Computed values

We ran SevenNet-l3i5+D3(BJ) (machine-learned potential) on rhombohedral Mn<sub>3</sub>NiLi<sub>2</sub>O<sub>8</sub> in No. 166 (+0.5% biaxial strain in the (0001) plane) (remark: not the ground state) and found that its V/N is 10 Å³ per atom. We ran MACE-MPA-0+D3(BJ) (machine-learned potential) on a two-dimensional (2D) nanosheet of WSSe (+0.5% biaxial strain in its plane) and found that its E<sub>strain</sub> is 0.706 meV atom⁻¹ and its average in-plane stress (tensile positive) is 0.743 N/m. We ran LDA on α-GeTe (-1% biaxial strain in the (0001) plane) and found that its calculated band gap is 0.2 eV. Measurements on unstrained GeTe (R3m) find an optical gap of 0.5 eV. We ran PBEsol on hexagonal Hf$_{2}$Ru$_{2}$AsP in P$\bar{6}$, no. 174 and found that its density of states within about 0.4 eV of the Fermi energy is 0.486 states/eV per atom.